[PET-OMat-S (machine-learned potential)] Sr2PdO3 (No. 71), +1.2% (001) biaxial strain (remark: without LO-TO splitting): highest optical phonon frequency at Γ = 542 cm⁻¹